DFT results

Q: What does PBEsol give for orthorhombic Mo1 Rh1 in Pmma?
A: The volume is 14.3 Å³/atom.

Task: estimate the HSE06 result for orthorhombic Al1 Ga1 In2 Zr4 in Cmmm.
Answer: density of states within about 0.4 eV of the Fermi level 0.505 states/eV per atom